Simulation summary

Task: estimate the r²SCAN result for C_i near the SiO2/4H-SiC(0001) and (000-1) interfaces (structure model 3) (5.4 Å into the 4H-SiC from interface 2, the C face, (000-1), of 4H-SiC against SiO2, bonded to 1 C + 2 Si at charge +2, bonded to 4 Si at charge -2) (remark: one site in one model; the defect moves or rebonds away from this site; its depth differs with its charge; the same calculation in HSE06 missed its lab check).
Answer: effective correlation energy U (charge -1) 0.24 eV